Relaxed structures from a DFT study of these cases:
- the F-N pair (F off-centre on a vacant Ru site and interstitial N) in Ru (P63/mmc); 96-site supercell
- F off-centre on a vacant Ru site in Ru (P63/mmc); 96-site supercell
- interstitial N in Ru (P63/mmc); 96-site supercell

They can include metastable forms, forms that only their symmetry keeps from distorting, and reference structures, such as a clean host or a free molecule. Many lattices were held, and may come from another functional. Learned potentials proposed many of the starting structures, and made any amorphous part.

A supercell with F in place of Ru and interstitial N (1 F, 1 N and 95 Ru atoms), relaxed in r2SCAN:
97
Lattice="10.8325 0 0 -5.4162 9.3812 0 0 0 12.8055" pbc="T T T"
F 0 1.639 0.297
Ru 5.416 6.22 1.04
Ru -3.958 8.552 1.047
Ru 3.958 8.552 1.047
Ru 5.416 1.549 1.065
Ru 2.784 1.582 1.055
Ru 8.048 1.582 1.055
Ru -1.372 3.945 1.079
Ru 1.372 3.945 1.079
Ru 4.062 3.913 1.071
Ru 6.771 3.913 1.071
Ru -2.698 6.243 1.065
Ru 2.698 6.243 1.065
Ru 0 6.255 1.068
Ru -1.363 8.596 1.07
Ru 1.363 8.596 1.07
N 0 0.027 2.097
Ru 1.426 0.842 3.21
Ru 4.051 0.783 3.214
Ru 6.781 0.783 3.214
Ru 9.407 0.842 3.21
Ru 0 3.139 3.203
Ru 2.699 3.113 3.195
Ru 5.416 3.128 3.211
Ru 8.133 3.113 3.195
Ru -1.357 5.475 3.209
Ru 1.357 5.475 3.209
Ru 4.071 5.483 3.204
Ru 6.762 5.483 3.204
Ru 5.416 7.742 3.202
Ru -2.67 7.792 3.227
Ru 0 7.825 3.206
Ru 2.67 7.792 3.227
Ru 0 1.572 5.333
Ru 5.416 1.562 5.341
Ru -1.351 3.909 5.333
Ru 1.352 3.909 5.333
Ru 4.058 3.914 5.333
Ru 6.774 3.914 5.333
Ru -2.708 6.25 5.348
Ru 0 6.254 5.334
Ru 2.708 6.25 5.348
Ru -4.057 8.604 5.348
Ru -1.351 8.599 5.342
Ru 1.351 8.599 5.342
Ru 4.057 8.604 5.348
Ru 2.716 1.572 5.357
Ru 8.116 1.572 5.357
Ru 5.416 6.249 5.358
Ru 1.356 0.783 7.468
Ru 4.065 0.782 7.474
Ru 6.768 0.782 7.474
Ru 9.477 0.783 7.468
Ru 0 3.13 7.469
Ru 2.707 3.131 7.47
Ru 5.416 3.129 7.467
Ru 8.125 3.131 7.47
Ru -1.353 5.469 7.47
Ru 1.354 5.469 7.47
Ru 4.063 5.469 7.475
Ru 6.77 5.469 7.475
Ru -2.706 7.818 7.472
Ru 0 7.816 7.469
Ru 2.706 7.818 7.472
Ru 5.416 7.819 7.461
Ru 0 1.564 9.605
Ru 2.711 1.561 9.608
Ru 5.416 1.566 9.601
Ru 8.121 1.561 9.608
Ru -1.351 3.913 9.603
Ru 1.352 3.913 9.603
Ru 4.062 3.906 9.603
Ru 6.77 3.906 9.603
Ru -2.707 6.252 9.598
Ru 0 6.255 9.6
Ru 2.707 6.252 9.598
Ru 5.416 6.255 9.603
Ru -4.058 8.602 9.607
Ru -1.349 8.597 9.597
Ru 1.349 8.597 9.597
Ru 4.058 8.602 9.607
Ru 1.411 0.758 11.72
Ru 4.067 0.779 11.726
Ru 6.766 0.779 11.726
Ru 9.422 0.758 11.72
Ru 2.71 3.13 11.746
Ru 5.416 3.127 11.737
Ru 8.122 3.13 11.746
Ru 0 3.201 11.712
Ru -1.352 5.472 11.731
Ru 1.352 5.472 11.731
Ru 4.061 5.466 11.729
Ru 6.771 5.466 11.729
Ru -2.703 7.813 11.722
Ru 0 7.819 11.735
Ru 2.703 7.813 11.722
Ru 5.416 7.819 11.723

A supercell with F in place of Ru and interstitial N (1 F, 1 N and 95 Ru atoms), relaxed in r2SCAN:
97
Lattice="10.8325 0 0 -5.4162 9.3812 0 0 0 12.8055" pbc="T T T"
F 0 1.563 0.362
Ru -1.489 3.896 1.039
Ru 1.489 3.896 1.039
Ru -2.746 6.288 1.04
Ru 0 6.35 1.03
Ru 2.746 6.288 1.04
Ru 2.759 1.576 1.076
Ru 5.416 1.56 1.061
Ru 8.073 1.576 1.076
Ru 4.064 3.907 1.068
Ru 6.769 3.907 1.068
Ru 5.416 6.255 1.071
Ru -4.036 8.579 1.085
Ru -1.344 8.589 1.071
Ru 1.344 8.589 1.071
Ru 4.036 8.579 1.085
N 0 4.625 2.139
Ru 1.343 0.791 3.209
Ru 4.065 0.775 3.207
Ru 6.768 0.775 3.207
Ru 9.489 0.791 3.209
Ru 0 2.957 3.191
Ru 2.738 3.102 3.216
Ru 5.416 3.13 3.209
Ru 8.094 3.102 3.216
Ru -1.446 5.532 3.238
Ru 1.446 5.532 3.238
Ru 4.053 5.478 3.209
Ru 6.779 5.478 3.209
Ru -2.7 7.8 3.213
Ru 0 7.847 3.228
Ru 2.7 7.8 3.213
Ru 5.416 7.826 3.195
Ru 0 1.545 5.345
Ru 2.706 1.554 5.335
Ru 5.416 1.564 5.337
Ru 8.126 1.554 5.335
Ru -1.349 3.897 5.34
Ru 1.349 3.897 5.34
Ru 4.067 3.905 5.34
Ru 6.766 3.905 5.34
Ru 5.416 6.252 5.336
Ru -4.057 8.602 5.336
Ru -1.355 8.602 5.344
Ru 1.355 8.602 5.344
Ru 4.057 8.602 5.336
Ru -2.719 6.255 5.362
Ru 0 6.257 5.351
Ru 2.719 6.255 5.362
Ru 1.355 0.777 7.477
Ru 4.062 0.783 7.471
Ru 6.77 0.783 7.471
Ru 9.477 0.777 7.477
Ru 0 3.123 7.465
Ru 2.708 3.122 7.462
Ru 5.416 3.124 7.47
Ru 8.124 3.122 7.462
Ru -1.357 5.469 7.47
Ru 1.357 5.469 7.47
Ru 4.066 5.472 7.474
Ru 6.767 5.472 7.474
Ru -2.712 7.819 7.475
Ru 0 7.818 7.469
Ru 2.712 7.819 7.475
Ru 5.416 7.819 7.463
Ru 0 1.564 9.603
Ru 2.709 1.556 9.605
Ru 5.416 1.565 9.602
Ru 8.123 1.556 9.605
Ru -1.352 3.911 9.606
Ru 1.352 3.911 9.606
Ru 4.063 3.907 9.598
Ru 6.769 3.907 9.598
Ru -2.712 6.257 9.599
Ru 0 6.258 9.596
Ru 2.712 6.257 9.599
Ru 5.416 6.261 9.603
Ru -4.062 8.602 9.612
Ru -1.353 8.6 9.598
Ru 1.353 8.6 9.598
Ru 4.062 8.602 9.612
Ru 1.399 0.76 11.729
Ru 4.06 0.779 11.732
Ru 6.772 0.779 11.732
Ru 9.433 0.76 11.729
Ru 2.721 3.119 11.723
Ru 5.416 3.132 11.726
Ru 8.111 3.119 11.723
Ru 0 3.183 11.71
Ru -1.362 5.479 11.718
Ru 1.362 5.479 11.718
Ru 4.069 5.477 11.725
Ru 6.764 5.477 11.725
Ru -2.713 7.828 11.728
Ru 0 7.825 11.714
Ru 2.713 7.828 11.728
Ru 5.416 7.826 11.759

A supercell with F in place of Ru and interstitial N (1 F, 1 N and 95 Ru atoms), relaxed in r2SCAN:
97
Lattice="10.8325 0 0 -5.4162 9.3812 0 0 0 12.8055" pbc="T T T"
Ru 2.753 1.535 1.055
Ru 5.393 1.553 1.062
Ru 8.09 1.586 1.138
Ru 4.064 3.91 1.062
Ru 6.761 3.905 1.069
Ru -1.385 3.95 1.066
Ru 1.352 3.962 1.055
Ru 2.687 6.239 1.062
Ru 5.408 6.248 1.069
Ru -2.708 6.254 1.058
Ru -0.001 6.258 1.065
Ru -4.042 8.552 1.066
Ru -1.351 8.597 1.065
Ru 1.348 8.596 1.076
Ru 4.064 8.559 1.138
F 0.394 1.791 1.217
Ru 1.333 0.763 3.224
Ru 4.06 0.776 3.208
Ru 6.746 0.775 3.212
Ru 9.472 0.778 3.24
Ru -0.027 3.118 3.224
Ru 2.692 3.118 3.176
Ru 5.406 3.124 3.204
Ru 8.12 3.131 3.196
Ru -1.363 5.476 3.202
Ru 1.348 5.473 3.208
Ru 4.054 5.465 3.204
Ru 6.761 5.467 3.203
Ru -2.709 7.808 3.202
Ru -0.003 7.816 3.2
Ru 2.69 7.8 3.212
Ru 5.418 7.812 3.196
Ru -0.008 1.559 5.331
Ru 2.701 1.558 5.325
Ru 5.406 1.564 5.334
Ru 8.119 1.563 5.337
Ru -1.351 3.907 5.319
Ru 1.346 3.906 5.325
Ru 4.055 3.905 5.328
Ru 6.763 3.909 5.332
Ru 2.703 6.246 5.334
Ru 5.413 6.248 5.332
Ru -2.715 6.25 5.336
Ru -0.006 6.253 5.326
Ru -4.062 8.603 5.319
Ru -1.358 8.595 5.326
Ru 1.349 8.596 5.344
Ru 4.059 8.595 5.337
Ru 2.704 3.124 7.444
Ru 8.125 3.133 7.441
Ru 5.422 7.816 7.441
Ru 1.351 0.776 7.467
Ru 4.054 0.778 7.457
Ru 6.763 0.782 7.458
Ru 9.482 0.784 7.461
Ru -0.006 3.128 7.467
Ru 5.412 3.13 7.466
Ru -1.357 5.468 7.46
Ru 1.347 5.467 7.457
Ru 4.062 5.467 7.466
Ru 6.763 5.468 7.464
Ru -2.713 7.817 7.46
Ru -0.008 7.813 7.457
Ru 2.705 7.811 7.458
Ru 0.005 1.567 9.617
Ru 2.719 1.569 9.588
Ru 5.399 1.568 9.573
Ru 8.105 1.565 9.595
Ru -1.364 3.905 9.592
Ru 1.364 3.915 9.588
Ru 4.061 3.908 9.595
Ru 6.78 3.897 9.598
Ru 2.703 6.236 9.573
Ru -2.714 6.251 9.589
Ru -0.007 6.251 9.594
Ru 5.411 6.269 9.598
Ru -4.071 8.593 9.592
Ru -1.36 8.594 9.594
Ru 1.312 8.575 9.564
Ru 4.054 8.582 9.595
N 8.6 0.275 11.065
Ru 1.438 0.747 11.669
Ru 4.083 0.781 11.722
Ru 6.725 0.799 11.738
Ru 2.708 3.127 11.737
Ru 5.42 3.116 11.73
Ru 0.011 3.217 11.669
Ru -1.353 5.475 11.724
Ru 1.364 5.49 11.722
Ru 4.054 5.481 11.73
Ru 6.763 5.468 11.725
Ru -2.705 7.817 11.724
Ru -0.016 7.808 11.729
Ru 2.7 7.769 11.738
Ru 8.144 3.146 11.765
Ru 5.443 7.825 11.765
Ru 9.851 0.997 12.238

A supercell with F in place of Ru and interstitial N (1 F, 1 N and 95 Ru atoms), relaxed in r2SCAN:
97
Lattice="10.8325 0 0 -5.4162 9.3812 0 0 0 12.8055" pbc="T T T"
N 0 0.066 0.046
Ru 5.416 1.549 1.064
Ru 2.778 1.578 1.088
Ru 8.054 1.578 1.088
Ru 4.062 3.916 1.063
Ru 6.771 3.916 1.063
Ru -1.391 3.957 1.058
Ru 1.391 3.957 1.058
Ru -2.697 6.241 1.064
Ru 2.697 6.241 1.064
Ru 5.416 6.225 1.095
Ru 0 6.263 1.067
Ru -3.978 8.587 1.105
Ru -1.366 8.598 1.068
Ru 1.366 8.598 1.068
Ru 3.978 8.587 1.105
F 0 2.179 1.316
Ru 1.36 0.776 3.244
Ru 4.071 0.778 3.216
Ru 6.762 0.778 3.216
Ru 9.472 0.776 3.244
Ru 0 3.111 3.25
Ru 2.711 3.122 3.195
Ru 5.416 3.126 3.202
Ru 8.122 3.122 3.195
Ru -1.356 5.479 3.211
Ru 1.356 5.479 3.211
Ru 4.06 5.464 3.211
Ru 6.772 5.464 3.211
Ru -2.7 7.803 3.217
Ru 0 7.819 3.205
Ru 2.7 7.803 3.217
Ru 5.416 7.828 3.212
Ru 0 1.554 5.343
Ru 2.712 1.562 5.336
Ru 5.416 1.566 5.34
Ru 8.121 1.562 5.336
Ru -1.354 3.909 5.33
Ru 1.354 3.909 5.33
Ru 4.063 3.903 5.336
Ru 6.77 3.903 5.336
Ru -2.706 6.249 5.343
Ru 2.706 6.249 5.343
Ru 0 6.252 5.333
Ru 5.416 6.254 5.335
Ru -4.059 8.597 5.335
Ru -1.351 8.596 5.339
Ru 1.351 8.596 5.339
Ru 4.059 8.597 5.335
Ru 1.359 0.78 7.473
Ru 4.067 0.778 7.468
Ru 6.766 0.778 7.468
Ru 9.474 0.78 7.473
Ru 0 3.13 7.468
Ru 2.707 3.13 7.463
Ru 5.416 3.129 7.474
Ru 8.126 3.13 7.463
Ru -1.353 5.468 7.466
Ru 1.353 5.468 7.466
Ru 4.062 5.468 7.465
Ru 6.77 5.468 7.465
Ru -2.703 7.815 7.469
Ru 0 7.815 7.469
Ru 2.704 7.815 7.469
Ru 5.416 7.818 7.472
Ru 0 1.568 9.592
Ru 2.721 1.574 9.579
Ru 5.416 1.563 9.599
Ru 8.112 1.574 9.579
Ru -1.356 3.91 9.605
Ru 1.356 3.91 9.605
Ru 4.057 3.914 9.604
Ru 6.775 3.914 9.604
Ru -2.708 6.253 9.592
Ru 0 6.256 9.606
Ru 2.708 6.253 9.592
Ru 5.416 6.253 9.582
Ru -4.057 8.601 9.59
Ru -1.35 8.598 9.6
Ru 1.35 8.598 9.6
Ru 4.057 8.601 9.59
Ru 1.431 0.835 11.715
Ru 4.05 0.783 11.726
Ru 6.782 0.783 11.726
Ru 9.401 0.835 11.715
Ru 2.702 3.111 11.737
Ru 5.416 3.13 11.73
Ru 8.131 3.111 11.737
Ru 0 3.153 11.69
Ru -1.361 5.477 11.729
Ru 1.361 5.477 11.729
Ru 4.071 5.487 11.735
Ru 6.761 5.487 11.735
Ru -2.676 7.798 11.719
Ru 0 7.826 11.733
Ru 2.676 7.798 11.719
Ru 5.416 7.759 11.746
